Computed values

| Formula | Symmetry | Functional | Result |
|---|---|---|---|
| RhKTeO6 | P312 | DFT (r2SCAN) | nearest neighbours (Te–O) 1.94 Å; nearest neighbours (Rh–O) 1.96 Å; nearest neighbours (K–O) 2.76 Å |
| LaZn2 | P6/mmm | DFT (r2SCAN) | nearest neighbours (Zn–Zn) 2.65 Å; nearest neighbours (La–Zn) 3.25 Å |
| Li2Rb2GeS4 | C2/c | r2SCAN+rVV10 | nearest neighbours (Ge–S) 2.18 Å; nearest neighbours (Li–S) 2.36 Å; nearest neighbours (Rb–S) 3.32 Å |
| BiInBa2Sb | P21/m | r2SCAN+rVV10 | nearest neighbours (In–Sb) 2.86 Å; nearest neighbours (In–Bi) 3.07 Å; nearest neighbours (Ba–Sb) 3.48 Å; nearest neighbours (Ba–In) 3.49 Å |
| Zn2RuCr | P4mm | DFT (r2SCAN) | nearest neighbours (Cr–Ru) 2.50 Å; nearest neighbours (Zn–Zn) 2.59 Å |
| LuFr3F6 | I4/m | DFT (r2SCAN) | nearest neighbours (Lu–F) 2.13 Å; nearest neighbours (Fr–F) 2.96 Å |
| LiPuCl5 | C2/c | r2SCAN+U | nearest neighbours (Li–Cl) 2.36 Å; nearest neighbours (Pu–Cl) 2.57 Å |
| C12H44Cl6N6O4 | P-1 | r2SCAN+rVV10 | nearest neighbours (H–O) 0.97 Å; nearest neighbours (H–N) 1.04 Å; nearest neighbours (C–H) 1.09 Å; nearest neighbours (H–Cl) 2.02 Å |
| VLiK2O4 | Cmc21 | DFT (r2SCAN) | nearest neighbours (V–O) 1.71 Å; nearest neighbours (Li–O) 1.86 Å; nearest neighbours (K–O) 2.66 Å |
| RbSb2Cl7 | P-1 | r2SCAN+rVV10 | nearest neighbours (Sb–Cl) 2.42 Å; nearest neighbours (Rb–Cl) 3.32 Å |
| InIr2La6 | C2/m | DFT (r2SCAN) | nearest neighbours (La–Ir) 2.64 Å; nearest neighbours (La–In) 3.46 Å |
| NaGe2BO6 | C2/c | DFT (r2SCAN) | nearest neighbours (B–O) 1.48 Å; nearest neighbours (Ge–O) 1.74 Å; nearest neighbours (Na–O) 2.27 Å |
| AgTaZr2 | Pmmm | DFT (r2SCAN) | nearest neighbours (Zr–Ta) 2.95 Å; nearest neighbours (Zr–Ag) 3.03 Å |
| BaLi2Br4 | I-42d | r2SCAN+rVV10 | nearest neighbours (Li–Br) 2.52 Å; nearest neighbours (Ba–Br) 3.20 Å |
| Bi2Mg | C2/m | r2SCAN+rVV10 | nearest neighbours (Mg–Bi) 3.06 Å; nearest neighbours (Bi–Bi) 3.15 Å |
| PuNaKBr6 | P-31c | r2SCAN+U | nearest neighbours (Pu–Br) 2.77 Å; nearest neighbours (Na–Br) 2.96 Å; nearest neighbours (K–Br) 3.29 Å |
| VOF2 | P1 | r2SCAN+U | nearest neighbours (V–O) 1.63 Å; nearest neighbours (V–F) 1.89 Å |
| ZnY6Te3S2 | C2/m | r2SCAN+rVV10 | nearest neighbours (Y–Zn) 2.80 Å; nearest neighbours (Y–S) 2.82 Å; nearest neighbours (Y–Te) 3.09 Å |
| Na2Ag2TiS4 | I-42m | r2SCAN+rVV10 | nearest neighbours (Ti–S) 2.28 Å; nearest neighbours (Ag–S) 2.56 Å; nearest neighbours (Na–S) 2.69 Å |
| RhNi4Ti | F-43m | DFT (r2SCAN) | nearest neighbours (Ni–Ni) 2.31 Å; nearest neighbours (Ni–Rh) 2.72 Å; nearest neighbours (Ti–Ni) 2.73 Å |
| Cr3Si-type Nb3Sb | - | DFT (r2SCAN) | nearest neighbours (Nb–Nb) 2.64 Å; nearest neighbours (Nb–Sb) 2.95 Å |
| NiLa2N3 | Immm | DFT (r2SCAN) | nearest neighbours (Ni–N) 1.87 Å; nearest neighbours (La–N) 2.45 Å |
| Ir2VNbCa | I-4m2 | DFT (r2SCAN) | nearest neighbours (Nb–Ir) 2.52 Å; nearest neighbours (V–Ir) 2.52 Å; nearest neighbours (Ca–Ir) 3.33 Å |
| CuYBaTeSe2 | Cmcm | r2SCAN+rVV10 | nearest neighbours (Cu–Se) 2.46 Å; nearest neighbours (Cu–Te) 2.63 Å; nearest neighbours (Y–Se) 2.89 Å; nearest neighbours (Ba–Se) 3.29 Å |